Within PBEsol+D3, 2H-ZnS ((10-10) in-plane biaxial strain of -1%) is found to have a strain energy of 1.967 meV atom⁻¹ and a ⟨σ_∥⟩ (tension positive) of -1.549 GPa. Al2InN3 (space group #156) (uniaxial strain ∥ [0001]: +1%) was studied in PET-OMat-S (machine-learned potential), where its strain energy equals 1.254 meV atom⁻¹ and its uniaxial tensile stress (negative in compression) equals 3.306 GPa. Within r2SCAN meta-GGA, Th2N2Se (space group #164) (ε = +2% along [1-100], all other strain components zero) is found to have a strain energy of 5.134 meV atom⁻¹ and a uniaxial tensile stress (negative in compression) of 3.957 GPa. Within rVV10, Al4Se3S3 (space group Cm) (+1% uniaxial strain along [001], other dimensions held) is found to have a strain energy of 0.770 meV atom⁻¹ and a uniaxial tensile stress (negative in compression) of 1.113 GPa.